Fe₆Cd₄SbO₁₂ (Fmm2, No. 42) by PBE+U -> formation energy -1.39 eV/atom
BaPI (Cc, No. 9) by PBE+D3 (remark: doubtful: it includes the strain energy of another functional's geometry) -> formation energy -0.88 eV/atom
Ni₂AgGe (Fm3̄m, No. 225) by DFT-PBEsol -> formation energy -0.06 eV/atom
Mn₂SbCl (P3m1, No. 156) by AM05 (remark: doubtful: it includes the strain energy of another functional's geometry) -> formation energy 0.26 eV/atom
TiSn₃S₈ (P3̄m1, No. 164) by r2SCAN+rVV10 (remark: doubtful: it includes the strain energy of another functional's geometry) -> formation energy -0.82 eV/atom
IrAuGe₂ (Pmn2₁, No. 31) by DFT-r2SCAN (remark: doubtful: it includes the strain energy of another functional's geometry) -> formation energy -0.08 eV/atom
Ga₃N₂Sb (P6₃mc, No. 186) by DFT-PBE (remark: doubtful: it includes the strain energy of another functional's geometry) -> formation energy -0.08 eV/atom
InAlAsP (Pmm2) by DFT (LDA) (remark: doubtful: it includes the strain energy of another functional's geometry) -> formation energy -0.34 eV/atom
Cr₂OSeI₂ (Pmm2, No. 25) by DFT-PBEsol (remark: doubtful: it includes the strain energy of another functional's geometry) -> formation energy -0.70 eV/atom
ZrMn₉O₁₅ (Cm, No. 8) by PBE+U -> formation energy -2.04 eV/atom
In₂Ag₃Sn₂ (C2/m, No. 12) by WC (remark: doubtful: it includes the strain energy of another functional's geometry) -> formation energy 0.03 eV/atom
CoAgNi (P3m1, No. 156) by MACE-MPA-0 (machine-learned potential) -> formation energy 0.27 eV/atom
Hf₂Ti₂N₃ (R3m, No. 160) by DFT-PBEsol -> formation energy -1.62 eV/atom
Sn2HfTiO6 (I4mm) by MS2 (remark: doubtful: it includes the strain energy of another functional's geometry) -> formation energy -2.52 eV/atom
Fe₂MnNi (P2/m, No. 10) by DFT-r2SCAN (remark: not the ground state; doubtful: it includes the strain energy of another functional's geometry) -> formation energy 0.14 eV/atom
ScHfMn₄ (F4̄3m, No. 216) by DFT-PBEsol -> formation energy -0.24 eV/atom
PtIrSi₂ (P2₁/m, No. 11) by DFT (LDA) (remark: doubtful: it includes the strain energy of another functional's geometry) -> formation energy -0.77 eV/atom
RuNi₂Cu (R3m, No. 160) by DFT-PBEsol -> formation energy 0.15 eV/atom
Cu₃Ga₂AlO₆ (C2/m, No. 12) by SevenNet-0 (machine-learned potential) -> formation energy -1.61 eV/atom
AgCoSnO4 (Imma) by PBE+U -> formation energy -1.36 eV/atom
CdI2-type platinum diselenide by PBE+D3(BJ) -> formation energy -0.38 eV/atom
La2BiAlO6 (C2/m) by DFT-PBEsol (remark: doubtful: it includes the strain energy of another functional's geometry) -> formation energy -2.89 eV/atom
Sr₄In₂PN (Amm2, No. 38) by DFT (LDA) (remark: doubtful: it includes the strain energy of another functional's geometry) -> formation energy -0.77 eV/atom
FeMnCoNi (Pmmm, No. 47) by DFT-PBE -> formation energy -0.01 eV/atom
InGaNAs (R3m, No. 160) by DFT-PBE -> formation energy 0.22 eV/atom
Pb₂Fe₃O₅ (P2/m, No. 10) by PBE+U -> formation energy -1.35 eV/atom
KBiRu₂O₆ (Imm2, No. 44) by DFT-r2SCAN -> formation energy -1.28 eV/atom
BaCdPb2 (Amm2) by SevenNet-0 (machine-learned potential) (remark: doubtful: it relaxed to a cell whose proportions differ from the given one's by over 8%) -> formation energy -0.28 eV/atom
Ti₃NbO₈ (P4̄m2, No. 115) by DFT-PBE (remark: doubtful: it includes the strain energy of another functional's geometry) -> formation energy -2.96 eV/atom
Nb₃W₃C₅ (Cm, No. 8) by DFT-PBE -> formation energy -0.28 eV/atom
rutile tantalum dioxide (P4₂/mnm, No. 136) by DFT-PBE -> formation energy -2.57 eV/atom
Cd₃MnSe₄ (Pmm2, No. 25) by DFT-PBEsol -> formation energy -0.49 eV/atom